{"compound": "LiAsO3", "space_group": "R3c", "system": "(02-21) surface", "method": "r2SCAN", "surface formation energy [J m⁻²]": 0.80}
{"compound": "Sr4LiB3N6", "space_group": "No. 229", "method": "r2SCAN", "net magnetic moment μ [μB/atom]": 0.00}
{"compound": "C54 titanium disilicide", "space_group": "No. 70", "method": "r2SCAN", "calculated VBM–CBM gap [eV]": 0.00, "lab value": "band gap 0 eV (face-centred orthorhombic, a metal, no gap)"}
{"compound": "Hf2Co21B6", "space_group": "Fm-3m", "method": "r2SCAN", "largest site-resolved magnetic moment [Bohr magnetons]": 2.13, "magnetization [T]": 1.10, "abs(P(E_F)) [%]": 61, "energy of the lowest non-ferromagnetic order relative to the ferromagnetic state [meV per magnetic atom]": 20}
{"compound": "In2AlAsSe2S", "space_group": "Cm", "method": "r²SCAN+rVV10", "density [g/cm^3]": 4.58, "cohesive energy E_c [eV per atom]": 3.61}
{"compound": "TiB", "space_group": "Pnma", "method": "r2SCAN", "net magnetic moment μ [μB/atom]": 0.00}
{"compound": "Mg3Li2Si2", "space_group": "No. 160", "method": "HSE06", "calculated minimum direct band gap [eV]": 1.16}
{"compound": "(111)-oriented NiZrSi2 surface", "space_group": "No. 63", "system": "nonmagnetic calculation", "method": "r2SCAN", "surface formation energy [J m⁻²]": 1.62}
{"compound": "Bi2Li8Te", "space_group": "No. 71", "method": "r2SCAN", "atomic volume [Å³ per atom]": 20.2}
{"compound": "OsMn", "space_group": "No. 221", "method": "r2SCAN", "remark": "the magnetic order is undecided", "largest site-resolved magnetic moment [Bohr magnetons]": 3.26, "magnetization [T]": 1.31, "abs(P(E_F)) [%]": 81}
{"compound": "C2S7Cl6", "space_group": "No. 2", "method": "r²SCAN+rVV10", "formation energy from the elements [eV per atom]": -0.12}
{"compound": "RbNa2P", "space_group": "Fm-3m", "method": "HSE06", "calculated VBM–CBM gap [eV]": 1.70}
{"compound": "(01-15)-oriented 3R-silver indium oxide surface", "method": "r²SCAN+rVV10", "surface formation energy [J m⁻²]": 1.19}
{"compound": "Al2Fe3Ge", "space_group": "No. 194", "method": "r2SCAN", "largest site-resolved magnetic moment [Bohr magnetons]": 2.31, "magnetization [T]": 0.00, "abs(P(E_F)) [%]": 0.00, "energy of the lowest non-ferromagnetic order relative to the ferromagnetic state [meV per magnetic atom]": -54}
{"compound": "Ca3FeRhO6", "space_group": "R-3c", "method": "HSE06", "remark": "the magnetic order is undecided", "largest site-resolved magnetic moment [Bohr magnetons]": 3.99, "magnetization [T]": 0.00, "energy of the lowest non-ferromagnetic order relative to the ferromagnetic state [meV per magnetic atom]": 0.0}
{"compound": "V2CaO4", "space_group": "No. 70", "method": "r²SCAN+U", "G [GPa]": 31, "elastic modulus (E) [GPa]": 85}